| formula | case | method | remark | highest phonon wavenumber at q = 0 (without LO–TO splitting) [cm-1] |
|---|---|---|---|---|
| layered hexagonal MgMoN2 | biaxially strained by +4.5% in the (10-10) plane | HSE06 | without LO-TO splitting | 762 |